Crystal & Space group & System & Functional & Remark & Result \\
\hline
trigonal HgNi$_3$O$_4$ (mercury nickel oxide) & P-3m1, no. 164 & start: HSE06 & spin-polarised G0W0 from HSE06 (with r2SCAN+U's spin-orbit coupling added) & - & SOC-corrected G₀W₀ bandgap (HSE06 starting point) 1.54 eV; conduction-band-edge exchange splitting ΔE$_{ex}$ (G₀W₀/HSE06 + SOC) 0.00 eV; offset of the lowest unoccupied d level above the conduction band edge from HSE06-based G₀W₀ including spin-orbit coupling 3.48 eV \\
Sr2RuO5 & Cmce & - & r2SCAN & - & formation energy from the elements -2.17 eV atom⁻¹ \\
RbSnAs & P63mc & - & r2SCAN & - & net spin moment 0.00 μB per atom \\
cubic La$_3$HfPt$_4$PbBi$_3$ & P-43m, no. 215 & - & r2SCAN & - & formation energy from the elements -1.04 eV atom⁻¹ \\
NiTi2V2N3 & P21/m & - & r2SCAN & - & largest atomic magnetic moment 1.16 μB; saturation magnetization 0.00 T; abs((N_↑ − N_↓)/(N_↑ + N_↓)) at E$_F$ 0.00 % \\
triclinic BaCuFeF$_6$ (barium copper iron fluoride) & P-1, no. 2 & - & r2SCAN+U & - & ρ$_{calc}$ 4.93 g/cc; formation energy ΔE$_{cp}$ relative to the most competing phases 48 meV per atom; total density of states (TDOS) at E$_F$ 0.16 per eV per atom \\
W4Tc & I4/m & - & r2SCAN, at 300 K with vibrations & - & equilibrium volume at 300 K (r2SCAN + phonons) 15.68 A^3/atom \\
rhombohedral KBiMgIrO$_6$(10-17) & R3, no. 146 & - & r2SCAN & may be polar & specific surface energy 0.93 J/m² \\